First-principles data

Q: What does optB88-vdW//rev-vdW-DF2 give for the reaction IrH(PF3)4(g) + 5/2 [AlCl3]2(g) + 13 H2(g) → IrAl(s) + 4 AlF3(g) + 15 HCl(g) + 4 PH3(g) (remark: this method missed its lab check, putting depositions too far uphill)?
A: The electronic reaction energy ΔEr is 9.64 eV, the Gibbs free energy of reaction at 200 °C and 1 bar partial pressure of each gas is 3.78 eV, the Gibbs free energy of reaction at 300 °C and 1 bar partial pressure of each gas is 2.58 eV and the Gibbs free energy of reaction at 400 °C and 1 bar partial pressure of each gas is 1.42 eV.

Task: estimate the PBEsol result for charge-compensated Ni-doped tetragonal HfO2 (P42/nmc) with Ni on 6.25% of cation sites and vacancies on 3.12% of O sites (zero pressure, one Hf30Ni2O62 SQS) (remark: not checked against measurements; the tetragonal cell is distorted, and is tetragonal only on average).
Answer: mean electronic dielectric constant 5.19

Task: estimate the r²SCAN+rVV10 result for polar o-HfO2 (101) (bulk Pmn2_1, free-standing slab, 6 cation layers) (indices referred to a 3.4 × 5.1 × 3.8 Å cell, 1 F⁻ adsorbed on the positive surface and as many F substituting for O on the negative surface per 26 Å² cell) (remark: not checked against measurements; it may have no barrier to the lower form; only metastable; the k-mesh can miss a band edge).
Answer: ionisation energy of the positively polarised face 6.93 eV, ionization potential of the negatively polarized surface 6.90 eV, depth of the conduction band minimum below the vacuum level of the positive polar face 3.26 eV, EA (negative polar face) 3.23 eV and calculated E_gap (counting any surface states) 3.67 eV

Task: estimate the r²SCAN + a Boltzmann size-effect model result for delta-dinickel silicide (monocrystalline with (011) top facet, current flow in the plane of that facet and normal to [100], zero surface specularity) (remark: not checked against measurements; its bulk resistivity comes from a calculation that missed its lab check).
Answer: line resistivity at 295 K (5 nm CD, aspect ratio 1) 43.6 uOhm cm, line resistivity at 295 K (10 nm CD, aspect ratio 1) 31.5 uOhm cm and line resistivity at 295 K (20 nm CD, aspect ratio 1) 25.3 uOhm cm

Task: estimate the B2GP-PLYP-D3(BJ)//ωB97X-D3(BJ) result for the gas-phase dissociative ionization e⁻ + Mo(CO)3(PF3) → Mo(CO)3 + PF3⁺ + 2 e⁻ (remark: not checked against measurements).
Answer: thermochemical threshold Eth(0 K) 12.81 eV

Q: What does B3LYP-D4/C-PCM give for the second transition state in the aqueous cleavage of the Si-N bond of Si(NH2)2(OH)-NH2 (a cluster model of silicon nitride) by H3PO4 (3 further explicit waters, etchant at 1 mol/L, associative path; at this point: Si-N breaks)?
A: The r(Si–N_leaving) is 2.949 Å and the magnitude of the imaginary wavenumber is 147 1/cm.

Q: What does HSE06 ΔSCF give for a Si atom (bonded to 3 Si at 2.35 to 2.41 Å; 0.0 Å from the defect's centre; 0.9 Å into the Si from the interface) at a Si dangling bond (backed by three Si, a model of the Pb1 centre) (charge -1; 0.9 Å into the Si from the interface) in a stack of SiO2/Si(001) (model 2) (remark: atoms' shifts narrowly missed their lab check; one small model of the interface; the frozen core made Si's shifts 12% too large in test molecules)?
A: The Si 2p chemical shift relative to the same atom in the absence of the defect is -1.70 eV.

Q: What does PBE0-D3(BJ)/SMD//B3LYP-D4 give for the aqueous cleavage of the Ga-N bond of Ga(OH)2(H2O)-NHGa(OH)2(H2O) (a cluster model of GaN) by H2O2 (keeping its O-O bond) (pathway with the entering group first bound to the metal, at 1 M etchant with 3 more explicit waters) (remark: this method missed its lab check; the change with temperature is unreliable; the metal has fewer neighbors than in many solids, so may react far more easily than its film; the metal may hold too few waters; ωB97M-V's barriers on metals are below measured ones; forms with a further bridge, which can be much lower, were left out)?
A: The base-10 logarithm of the per-bond Eyring rate in s⁻¹ at 80 °C and an etchant concentration of 1 mol L⁻¹ is 1.4.